Calculated properties

pretulite (ScPO4) / DFT (PBEsol) (remark: doubtful) / electron effective mass: 2.41 mₑ
marcasite-type RuP2 [Pnnm] / WC / electron effective mass: 0.66 mₑ
ordered Ge0.5Si0.5O2 [P321, #150], -0.8% (0001) biaxial strain / r2SCAN meta-GGA / electron effective mass: 0.57 mₑ
NbFeP [F-43m] / DFT (PBEsol) / electron effective mass: 0.27 mₑ